Simulation summary

Ag5Rh2La4 (P2/m, no. 10) by r2SCAN → intensity reflection coefficient at 450 nm 47 %, intensity reflection coefficient at 550 nm 51 %, intensity reflection coefficient at 633 nm 55 %, intensity reflection coefficient at 650 nm 56 %
Sn2Nb3Hf3 (R32, no. 155) by r2SCAN → intensity reflection coefficient at 450 nm 49 %, intensity reflection coefficient at 550 nm 55 %, intensity reflection coefficient at 633 nm 55 %, intensity reflection coefficient at 650 nm 55 %